{"formula": "clean (110) surface of GaAs", "case": "recoil ejection of As from the surface, kick 25° from the outward normal at a random open azimuth to the As atom, which has 3 As-Ga bonds to the surface and is outermost, 1.35 nm² cell at 0 K, one trajectory after a recoil of 9.215 eV", "xc": "r²SCAN molecular dynamics", "force pulling the As back (at 12.41 fs) [eV/Å]": 2.21, "force pulling the As back (at 24.53 fs) [eV/Å]": 2.99, "force pulling the As back (at 38.1 fs) [eV/Å]": 2.73, "force pulling the As back (at 56 fs) [eV/Å]": 1.62, "force pulling the As back (at 75.51 fs) [eV/Å]": 1.46, "force pulling the As back (at 96.64 fs) [eV/Å]": 1.31}